Calculated properties

With r2SCAN, we obtain for a (100) slab of Ti2PtBa4O10 in Cmce (top layer half a layer of O, then 2 O and Ba4PtTi2O4, from the bulk band edges) an IP of 5.13 eV.